Calculated properties

At the WC level, Cr2Cl5 (C2/c) (remark: doubtful: it includes the strain energy of another functional's geometry) shows an E_f of -0.9 eV atom⁻¹.